Calculated properties

When decohesion at a (100) layer of zinc atoms substituting for copper in cubic Cu [Fm-3m, no. 225] (3.92 Zn per nm² or 1 per 4 primitive cells of the plane, neutral cell, cut between atomic planes 1.79 Å apart) is calculated with r²SCAN+rVV10 on r²SCAN geometries (remark: the same calculation in r2SCAN missed its lab check), the change in relaxed cleavage energy per zinc atom (energy of segregation from the crystal to the cleaved surface, negative means embrittlement) is -0.31 eV and the change in relaxed work of separation ΔW_sep/W_sep,0 relative to the pure crystal is -4.8 %.
When Mo(C6H6)2 adsorbed on Mo(321) precovered with 10.8 H per nm² (1.67 nm² cell) is calculated with r²SCAN+rVV10//rev-vdW-DF2 (remark: the same calculation in rev-vdW-DF2 missed its lab check on clean surfaces; an adsorbate's ring lies on the surface, and has nearly left its metal), the E_ad (negative = bound) is -3.73 eV and the ΔE_ads relative to the clean surface (positive = weaker adsorption) is 2.13 eV.
When boron substituting for arsenic in tetragonal ordered AlSb0.5As0.5 [P-4m2, no. 115] (an ordered alloy) is calculated with HSE06 (remark: may be too deep), the emission FWHM at 300 K for electron capture in charge state -1 is 0.32 eV.
We ran PBEsol ΔSCF on r²SCAN geometries on Sb on Ge's site next to interstitial O in diamond-cubic Ge [Fd-3m] (at the measured lattice, charge +1, atom: O with 2 Ge at 1.79 to 1.80 Å, part of the defect) (remark: such values missed their lab check; one k-point can split like atoms by about 0.3 eV) and found that its O 1s binding energy minus that of interstitial oxygen in charge state 0 is 0.29 eV.
We ran RPBE//rev-vdW-DF2 on HCO on Ru(0001) with 0.6 p-cymene nm⁻² preadsorbed (1.59 nm² cell, cymene: p-cymene) (remark: the same calculation in rev-vdW-DF2 missed its lab check on clean surfaces; an adsorbed state may be short-lived; the clean surface's cell may differ in width) and found that its ΔE_ads relative to the clean surface (positive = weaker adsorption) is -0.02 eV.
When the reaction La-O-H* + ZnEt2 → La-O-ZnEt* + C2H6 (next cycle's ligand exchange; following O-H* + LaCp3 → O-La(C5H5)2* + CpH and then O-La(C5H5)2* + H2O → O-La(C5H5)(OH)* + CpH and then O-La(C5H5)(OH)* + H2O → O-La(OH)2* + CpH; the grafted La is bonded to two O and two OH of the surface) on α-cristobalite SiO2(101) slab with 4.9 single Si–OH groups per square nanometer of surface (1.63 nm² cell) is calculated with r²SCAN+rVV10 (remark: this method missed its lab check on barriers; a higher saddle may lie on the way; other bonds change too; the starting surface has a lower form), the activation energy from the adsorbed state is 0.64 eV.
When the 1st TS of Ga-P scission in GaP wet etching (etchant H3PO4, water solvent, cluster model Ga(OH)2(H2O)-PH2) (2 further explicit waters, etchant at 1 mol/L, a path on which the metal first binds the new group; at this point: Ga-O forms) is calculated with B3LYP-D4/C-PCM, the interatomic distance r(Ga-P) for the bond to the departing group is 2.315 Å, the absolute value of the imaginary frequency is 65 cm^-1, the gallium–oxygen separation along the forming bond is 2.871 Å and the attack angle relative to the bond to the leaving group is 78 °.
When hafnium substituting for aluminum complexed with a vacant aluminum site in α-Al2O3 (charge +2, spin 2, about C1 symmetry, nucleus: Hf with 6 O at 1.93 to 2.22 Å, part of the defect, 4.4 Å from the atom with the most spin) is calculated with DD-PBE0 on HSE06 geometries (remark: the ground state is unsure), the N↑ − N↓ in the atom's Voronoi cell is -0.003 electrons.